DFT results

At the DFT-PBEsol level, wurtzite ZnO with Mg on 33.3% of the cation sites ((0001) film at +2% biaxial strain, one quasi-random Zn32Mg16O48 cell) (remark: not checked against measurements) shows an ε_11^S (static, ⊥ c) of 8.31 and a clamped static relative permittivity along the c axis of 9.76.
At the DFT-HSE06 level, vacancy-compensated Be-doped wurtzite GaN (Be on 6.25% of cation sites, vacancies on 2.08% of N sites) (σ = 0, single SQS configuration, Ga45Be3N47) (remark: not checked against measurements) shows an ε_11^S (static, ⊥ c) of 9.24 and a clamped static relative permittivity along the c axis of 10.15.